First-principles data

compound  space group  method  result
Na2O6TeZn2  C2/m  r2SCAN+SOC  r²SCAN bandgap including SOC 2.69 eV
RuSn2Ti6  P-62m  DFT (r2SCAN)  resistivity–mean free path product along the worst axis 38.4 ×10⁻¹⁶ Ω m²